Calculations on a (111)-oriented surface of orthorhombic Y2B3C2 (space group Cmmm, #65) with DFT-r2SCAN yield a surface energy of 1.31 J/m².

With DFT-HSE06, we obtain for Ba2ZnWO6 (space group Fm-3m) a computed band gap of 4.59 eV.

Calculations on tetragonal In2GeS (space group I-42d, #122) with DFT-r2SCAN yield an energy of formation of -0.35 eV per atom.

With Meep, on r2SCAN+rVV10, we obtain for monoclinic BiAg3Te4 (space group C2/m, #12) a wire-grid extinction ratio at 248 nm of 18.6 dB and a wire-grid transmittance at 248 nm of 43 %.